Calculations on a two-dimensional crystal of CrTa2Se6 (space group C2/m) (layer count 2) with rVV10 yield a density of states within about 0.2 eV of the Fermi level of 0.356 states/eV per atom, a spin polarisation near the Fermi level of -39.35 % and a largest spin moment on one atom of 2.534 μB.